A Sr$_{\mathrm{Al}}$ center in wurtzite AlN in P6$_{3}$mc (charge +2, spin 3/2, about Cs symmetry, nucleus: Al with 4 N at 1.85 to 1.94 Å, 1.94 Å from the atom with the most spin, mean of 2 alike) was studied in HSE06 (remark: the ground state is unsure; the isotropic part lacks core polarization), where its aluminum-27 A-tensor principal value closest to zero equals -6.28 MHz, its ²⁷Al principal hyperfine constant A$_{ii}$ (middle in magnitude) equals -7.05 MHz and its principal ²⁷Al hyperfine coupling of largest magnitude equals -7.22 MHz.